First-principles data

Al₂SeS₂ (I4₁md), (110)-oriented surface, outermost layer Al, subsurface a half layer of S and Se, from the bulk band edges by r2SCAN+rVV10 → ionization energy 6.18 eV